Computed values

NiSi0.5Ge0.5(10-1)/Si0.5Ge0.5(111) interface with interstitial H, 1.88×10¹⁴ per cm²
functional: r2SCAN
remark: the Fermi level reaches a band edge; an idealized interface; this method failed its lab check
Schottky barrier height for electrons: 0.56 eV
SBH for holes: 0.04 eV

single-layer MoS2 in contact with NiSi2(111)
functional: r2SCAN+rVV10
work of adhesion W_adh for rigid separation: 0.373 J/m²
interface distance d: 3.048 Å
WF of the contact: 4.672 eV
shift of the vacuum level caused by the 2D overlayer: 0.093 eV

As in place of Si at the interface of Pt2Si(001) on Si(001), 1.69×10¹⁴ per cm²
functional: r2SCAN
remark: the contact is strongly strained; an idealized interface; this method failed its lab check
interfacial segregation energy (Si bulk reference): -0.23 eV
impurity segregation energy (interface minus bulk Pt2Si): -1.57 eV
E(impurity in Pt2Si) − E(impurity in Si): 1.34 eV

MnGa(101) deposited on FeF2(101)
functional: r2SCAN+rVV10 with HSE06 band edges
remark: this method failed a lab check: a barrier's change between two metals on one substrate
n-SBH: 2.08 eV
p-SBH: 1.63 eV